Computed values

When Ba on Hf's site next to C on O's site in monoclinic HfO2 in P21/c is calculated with HSE06 (remark: the host may rearrange around Ba_Hf–C_O(+4); Ba_Hf–C_O(+4) may not be converged), the defect magnetic moment μ in the q = +4 state is 0 μB.